Task: estimate the r2SCAN meta-GGA result for Hf3CoIrCuAl3 (space group P-6, #174).
Answer: Drude plasma frequency 2.91 eV, Fermi velocity vF (rms) 5.22 ×10⁵ m/s, ρ0λ product 32.4 ×10⁻¹⁶ Ω m², lowest plasma frequency ωp 0.75 eV, maximum plasma energy ħω_p 4.93 eV and product of resistivity and electron mean free path along the most favourable axis 11.6 ×10⁻¹⁶ Ω m²